{"formula": "reaction I2* → 2 I* on Al-terminated D023-ZrAl3(110)", "xc": "optB88-vdW//rev-vdW-DF2", "remark": "the same calculation in rev-vdW-DF2 missed its lab check; no saddle was found on the path", "energy of the proposed path's top above the adsorbed reactant [eV]": 0.01, "energy of the proposed path's top relative to the gas-phase reactant [eV]": -1.58}
{"formula": "B- and P-doped silica glass with B:P:Si = 3:2:14 (simulated as Si28B6P4O75)", "case": "reaction Si-O + CH3OH → Si-OCH3 + H-O of one molecule with one Si-O bond, average of 3 typical bonds", "xc": "PBE0-D3(BJ) on r2SCAN+rVV10 geometries", "remark": "barely checked against measurements; the glass is a bond-switching model; probably about 0.2 eV too low, to judge by coupled cluster on molecules; at some sites a higher saddle may lie on the way", "transition-state energy (relative to the free gas and the empty glass) [eV]": 1.76, "activation barrier (from the molecule's lowest state beside the bond) [eV]": 1.57}